{"compound": "Ti4AlN3", "space_group": "P63/mmc, No. 194", "system": "substitutional iron on the titanium site (6-fold site), 12.5% Fe", "method": "PBEsol+SOC", "remark": "doubtful: the moment doesn't fit the electron count, so bands are partly filled on this k-mesh", "calculated energy gap between occupied and unoccupied states [eV]": 0.000}
{"compound": "wolframite-type InVO4", "space_group": "P2/c", "system": "Ge substituting for In, 1 in 4", "method": "DFT-PBEsol", "calculated energy gap between occupied and unoccupied states [eV]": 0.000}
{"compound": "CdAl2Te4", "space_group": "P-42m, No. 111", "system": "substitutional germanium on the aluminum site, 1 in 8", "method": "rev-vdW-DF2", "calculated energy gap between occupied and unoccupied states [eV]": 0.000}
{"compound": "HfSn3S2Se6", "space_group": "P2/m", "method": "r2SCAN+D3(BJ)", "calculated energy gap between occupied and unoccupied states [eV]": 0.000}
{"compound": "zinc-blende boron monophosphide", "system": "substitutional platinum on the boron site, 1 in 27", "method": "DFT-PBEsol", "calculated energy gap between occupied and unoccupied states [eV]": 0.000}
{"compound": "BaHfAs2O8", "space_group": "C2/m, No. 12", "system": "substitutional nitrogen on the oxygen site (site 2 of 3), 1 in 24", "method": "hybrid DFT (HSE06)", "calculated energy gap between occupied and unoccupied states [eV]": 2.859, "total spin moment per cell [Bohr magnetons]": 1, "largest local magnetic moment (spin contribution) [Bohr magnetons]": 0.587}
{"compound": "AgIn3As2Se2", "space_group": "P-4m2, No. 115", "system": "substitutional sulfur on the arsenic site, 1 in 8", "method": "GAM", "calculated energy gap between occupied and unoccupied states [eV]": 0.000}
{"compound": "tetragonal SrHfO3", "space_group": "I4/mcm", "system": "Cd substituting for Sr, 1 in 8", "method": "hybrid DFT (HSE06)", "remark": "doubtful: the cell's symmetry or starting geometry may have kept it from a lower structure", "calculated energy gap between occupied and unoccupied states [eV]": 5.091}
{"compound": "CdHg5SeTe5", "space_group": "P1", "method": "hybrid DFT (HSE06)", "calculated energy gap between occupied and unoccupied states [eV]": 0.000}
{"compound": "Cd4Zn3SeTe6", "space_group": "R3m, No. 160", "system": "substitutional phosphorus on the tellurium site (site 3 of 6), 1 in 18", "method": "DFT-PBEsol", "calculated energy gap between occupied and unoccupied states [eV]": 0.000}
{"compound": "BaPb2C2O6F2", "space_group": "R-3m", "system": "Cu substituting for Pb, 1 in 8", "method": "DD-r2SCANH", "calculated energy gap between occupied and unoccupied states [eV]": 4.916, "total spin moment per cell [Bohr magnetons]": 1, "largest local magnetic moment (spin contribution) [Bohr magnetons]": 0.820}
{"compound": "ordered In0.6Al0.4As0.2Sb0.8", "space_group": "C2, No. 5", "method": "DFT (LDA)", "calculated energy gap between occupied and unoccupied states [eV]": 0.142}
{"compound": "cadmium(II) oxide", "space_group": "P3m1, No. 156", "method": "DFT (r2SCAN)", "calculated energy gap between occupied and unoccupied states [eV]": 0.118}
{"compound": "ordered In0.25Ga0.75P0.875As0.125", "space_group": "Cm, No. 8", "system": "neutral phosphorus antisite on the gallium site (site 4 of 4), 32-atom cell", "method": "DFT (r2SCAN)", "calculated energy gap between occupied and unoccupied states [eV]": 0.000}
{"compound": "Cu2ZnGeS2Se2", "space_group": "Fmm2", "method": "DFT (LDA)", "calculated energy gap between occupied and unoccupied states [eV]": 0.025}
{"compound": "Ag3NbSe2Te2", "space_group": "Cmm2, No. 35", "system": "substitutional zinc on the silver site (site 2 of 2), 1 in 12", "method": "revPBE0", "calculated energy gap between occupied and unoccupied states [eV]": 1.202, "total spin moment per cell [Bohr magnetons]": 1, "largest local magnetic moment (spin contribution) [Bohr magnetons]": 0.395}